clean (110) surface of molybdenum, one impact of a neutral 25 eV Kr atom, incident perpendicular to a 0 K slab, targeted 0.1 Å from the uppermost Mo atom, undeflected path passing 0.10 Å from a top Mo atom and 1.47 Å from one 2.1 Å below the top / r2SCAN molecular dynamics (remark: one trajectory, not a mean) / kinetic energy of the reflected krypton atom: 1.37 eV / E_out/E_in for reflected Kr: 5.5 % / polar exit angle θ_f of scattered Kr, measured from the normal: 16 degrees / total scattering angle of reflected Kr with respect to the incident beam direction: 164 degrees